- wurtzite gallium nitride, nitrogen-site oxygen paired with gallium-site cadmium: HSE06 hybrid DFT E_bind ((Cd_{Ga}-O_{N}) (q = 0) formed from Cd_{Ga} (q = -1) + O_{N} (q = +1), positive means attraction) 0.96 eV